Computed values

Calculations on a V(Sb)⁰ center (next to 1 Al and 3 Ga) in Al1 Ga3 In1 Sb5 (space group P1, triclinic) (30-atom cell) with DFT-PBEsol yield an average displacement of first-nearest-neighbor atoms away from the defect site of -0.603 Å and a maximum host-atom displacement Δr_max of 1.234 Å.
Calculations on an Ir(Ni)⁰ center (next to 8 Al, 1 Co, 1 Ir and 4 Ni) in Al5 Co2 Ir1 Ni2 (space group P4mm, tetragonal) (40-atom cell) with DFT (r2SCAN) yield an average displacement of first-nearest-neighbor atoms away from the defect site of 0.028 Å and a maximum host-atom displacement Δr_max of 0.046 Å.
Calculations on a neutral Co-on-Si antisite in Mn2CoSi (space group I4/mmm) (32-atom cell) with DFT (r2SCAN) yield an average displacement of first-nearest-neighbor atoms away from the defect site of 0.027 Å and a maximum host-atom displacement Δr_max of 0.061 Å.
With DFT (r2SCAN), we obtain for a V(W)⁰ center (site 2 of 2) in N5 Ta3 W2 (space group Amm2, orthorhombic) (50-atom cell) an average displacement of first-nearest-neighbor atoms away from the defect site of 0.077 Å and a maximum host-atom displacement Δr_max of 0.095 Å.
With DFT (r2SCAN), we obtain for a V(W)⁰ center (site 1 of 3) in ordered W0.625Mo0.375 (space group P4/mmm, tetragonal) (32-atom cell) an average displacement of first-nearest-neighbor atoms away from the defect site of -0.015 Å and a maximum host-atom displacement Δr_max of 0.039 Å.
With DFT (r2SCAN), we obtain for a V(Ga)⁰ center (site 6 of 6) in Al1 As6 Ga6 Sb1 (space group R3m, rhombohedral) (42-atom cell) an average displacement of first-nearest-neighbor atoms away from the defect site of -0.518 Å and a maximum host-atom displacement Δr_max of 2.164 Å.
Calculations on a Ni(Al)⁰ center (12-fold site) in G-phase Ti6Ni7Al16 (29-atom cell) with DFT (r2SCAN) yield an average displacement of first-nearest-neighbor atoms away from the defect site of -0.033 Å and a maximum host-atom displacement Δr_max of 0.088 Å.
Calculations on a Zn(Be)⁰ center in B2 Ba1 Be2 F2 O6 Zn1 (space group P-3, trigonal) (42-atom cell) with DFT (r2SCAN) yield an average displacement of first-nearest-neighbor atoms away from the defect site of 0.253 Å and a maximum host-atom displacement Δr_max of 0.343 Å.
With DFT (r2SCAN), we obtain for a P(Ga)⁰ center (site 3 of 3) in As4 Ga3 In3 P2 (space group P3m1, trigonal) (48-atom cell) an average displacement of first-nearest-neighbor atoms away from the defect site of -0.009 Å and a maximum host-atom displacement Δr_max of 0.161 Å.
Calculations on a V(Mn)⁰ center (8-fold site) in Al4 Mn3 (space group I4/mmm, tetragonal) (35-atom cell) with DFT-PBEsol yield an average displacement of first-nearest-neighbor atoms away from the defect site of -0.134 Å and a maximum host-atom displacement Δr_max of 0.153 Å.
Calculations on a Ga(P)⁰ center (site 3 of 6) in As1 Ga2 In2 P3 (space group Pm, monoclinic) (32-atom cell) with DFT (r2SCAN) yield an average displacement of first-nearest-neighbor atoms away from the defect site of 0.066 Å and a maximum host-atom displacement Δr_max of 0.110 Å.
With DFT (r2SCAN), we obtain for a neutral P vacancy in LaCo2SiP (space group I4mm) (25-atom cell) an average displacement of first-nearest-neighbor atoms away from the defect site of 0.225 Å and a maximum host-atom displacement Δr_max of 0.225 Å.
With DFT (r2SCAN), we obtain for a V(Sr)⁰ center in Ba5 Sr4 (space group I4/mmm, tetragonal) (27-atom cell) an average displacement of first-nearest-neighbor atoms away from the defect site of -0.003 Å and a maximum host-atom displacement Δr_max of 0.211 Å.
With DFT (r2SCAN), we obtain for a Cr(Nb)⁰ center in Cr1 Mn1 Nb2 (space group P4/mmm, tetragonal) (32-atom cell) an average displacement of first-nearest-neighbor atoms away from the defect site of -0.058 Å and a maximum host-atom displacement Δr_max of 0.066 Å.
With DFT (r2SCAN), we obtain for a neutral Sc-on-Zr antisite in ScZr2InN (space group P4/mmm) (30-atom cell) an average displacement of first-nearest-neighbor atoms away from the defect site of -0.062 Å and a maximum host-atom displacement Δr_max of 0.071 Å.
With DFT (r2SCAN), we obtain for a neutral In vacancy in Hf2InC MAX phase (space group P63/mmc) (32-atom cell) an average displacement of first-nearest-neighbor atoms away from the defect site of -0.003 Å and a maximum host-atom displacement Δr_max of 0.029 Å.
Calculations on a V(O)⁰ center (next to 1 Hf and 1 Zr) in ordered Hf0.75Zr0.25O2 (space group I-42m, tetragonal) (24-atom cell) with DFT (r2SCAN) (remark: doubtful: the result may have an error that comes from the set-up or the analysis) yield an average displacement of first-nearest-neighbor atoms away from the defect site of -0.070 Å.
Calculations on a V(In)⁰ center (12-fold site) in Co1 Hf1 In5 (space group P4/mmm, tetragonal) (28-atom cell) with DFT (r2SCAN) yield an average displacement of first-nearest-neighbor atoms away from the defect site of -0.068 Å and a maximum host-atom displacement Δr_max of 0.162 Å.
With DFT (r2SCAN), we obtain for a V(Sb)⁰ center (site 2 of 3) in Al2 As1 In2 Sb3 (space group Pm, monoclinic) (32-atom cell) an average displacement of first-nearest-neighbor atoms away from the defect site of -0.298 Å and a maximum host-atom displacement Δr_max of 0.630 Å.
With DFT (r2SCAN), we obtain for a Ni(Cu)⁰ center in Cu2 Ni7 (space group P-62m, hexagonal) (27-atom cell) an average displacement of first-nearest-neighbor atoms away from the defect site of -0.016 Å and a maximum host-atom displacement Δr_max of 0.021 Å.
With DFT (r2SCAN), we obtain for a Lu(Al)⁰ center in Al1 Lu2 O6 Sc1 (space group C2/m, monoclinic) (40-atom cell) an average displacement of first-nearest-neighbor atoms away from the defect site of 0.186 Å and a maximum host-atom displacement Δr_max of 0.265 Å.
Calculations on a V(As)⁰ center (next to 6 Hf) in As4 Hf3 Sr1 (space group P63/mmc, hexagonal) (48-atom cell) with DFT (r2SCAN) yield an average displacement of first-nearest-neighbor atoms away from the defect site of 0.105 Å and a maximum host-atom displacement Δr_max of 0.148 Å.
Calculations on a V(Cs)⁰ center in Cs1 Rb1 S4 Sb2 (space group C2, monoclinic) (32-atom cell) with DFT (r2SCAN) yield an average displacement of first-nearest-neighbor atoms away from the defect site of 0.027 Å and a maximum host-atom displacement Δr_max of 0.262 Å.
Calculations on a Zn(Al)⁰ center in Al1 Co2 Ir2 Ti2 Zn1 (space group P-4m2, tetragonal) (32-atom cell) with DFT (r2SCAN) yield an average displacement of first-nearest-neighbor atoms away from the defect site of 0.022 Å and a maximum host-atom displacement Δr_max of 0.032 Å.